According to PET-OMat-S (machine-learned potential), Hf7Mo in I4/mmm, #139 has a cell volume per atom of 21.3 A^3/atom.
At the r2SCAN level, Zr4HfVN6 in C2/m, #12 shows a cell volume per atom of 13.0 A^3/atom.
According to HISS, Ir2NiSn in P4/mmm has a cell volume per atom of 14.3 A^3/atom.
At the PET-MAD-S 1.6 (machine-learned potential) level, Rb2InAuH6 in I4/mmm shows a cell volume per atom of 14.9 A^3/atom.